Simulation summary

## a-InGaZnO4 (cooling rate 270 K/ps), O atom (bonded to 1 In, 1 Ga and 1 Zn; 3.80 Å from the defect) at an O vacancy holding one H (charge +1; as H on metal; the missing O was bonded to 2 In, 1 Ga and 1 Zn; nearest metals In at 2.0 Å, Zn at 2.2 Å, In at 2.8 Å, Ga at 3.3 Å and Ga at 3.5 Å)
LAK on r²SCAN geometries results
remark: such values missed their lab check; a learned potential made the glass; includes a lasting rearrangement of the glass
quadrupole coupling C_Q of ¹⁷O: 3.23 MHz

## amorphous In-Ga-Zn oxide (In:Ga:Zn = 2:1:1), O atom (bonded to 3 In; 3.22 Å from the defect) at an O vacancy (charge +2; the missing O was bonded to 2 In and 1 Zn; nearest metals In at 2.5 Å, In at 2.5 Å, Zn at 2.6 Å, Ga at 2.7 Å and Ga at 3.4 Å)
LAK on r²SCAN geometries results
remark: such values missed their lab check; a learned potential made the glass
quadrupole coupling C_Q of ¹⁷O: 5.07 MHz